Calculated properties

| Compound | Space group | Case | Theory | Result |
|---|---|---|---|---|
| Ga₂NAs | #156 | - | r2SCAN | ab-plane electron-phonon resistivity at room temperature 38.77 micro-ohm cm; phonon-limited resistivity along the c axis at room temperature 63.03 micro-ohm cm; e-ph coupling constant 0.243; mean free path le of conduction electrons at room temperature 14.62 nm |
| ZnCd2S2Se | P1 | - | PET-OMAD-S (machine-learned potential) | volume per atom 21.2 A^3/atom |
| scandium gallium silicide (Sc₃Ga₄Si₂) | #189 | - | PBEsol | room-temperature resistivity 39.0 micro-ohm cm |
| In₄BP₅ | #119 | using the Ga₄BP₅ cell parameters | r2SCAN | average distance from each atom to its closest neighbor 2.260 Å; ⟨d⟩ from the In site to its 4 NNs 2.361 Å |
| Sr-Y-Zn compound SrYZn | #139 | - | PBEsol | basal-plane ρλ 13.86 10⁻¹⁶ Ω m²; c-axis resistivity–mean free path product 55.36 10⁻¹⁶ Ω m²; Poisson's ratio (Voigt–Reuss–Hill average) 0.320; longitudinal wave speed cL in a polycrystal 3.324 km/s; transverse wave speed cT in a polycrystalline solid 1.710 km/s; Debye temperature (elastic) 182.1 K |
| zirconium sulfide (ZrS₂) | #186 | using the VS₂ cell parameters | r2SCAN+rVV10 | N(E) within ~0.2 eV of EF 0.257 states/eV per atom |
| copper aluminum sulfide (Cu₃AlS₄) | #121 | under uniaxial strain of +2.25% in the [001] direction, other dimensions fixed | PBEsol+DMFT | largest long-lived d-shell local moment in the paramagnetic state 0.037 Bohr magnetons; max. d-shell μ_inst 0.485 Bohr magnetons; mass enhancement factor 1.034 |
| MgZn7S6Se2 | P3m1 | - | PBEsol | conduction-band effective mass 0.16 m_0 |